DFT results

According to r²SCAN+rVV10, the band of the rock of CH3 bonded to N (the 2nd highest in wavenumber of 3 such; 3 modes per cell) at the reacting site after the step Ge-O-H* + Hf(NMe2)4 → Ge-O-Hf(NMe2)3* + HNMe2 (earlier: GeCl4 binds at O-H and loses Cl as HCl, then H2O replaces the grafted group's Cl with OH, releasing HCl (three times)) on α-cristobalite SiO2(101) with 4.9 single silanols per nm² (1.6 nm² cell) (remark: such values missed their lab check in r2SCAN+rVV10; the product may have lower forms) has a harmonic band position averaged over modes with intensities as weights of 1152 1/cm and a harmonic frequency with H replaced by D of 926 1/cm.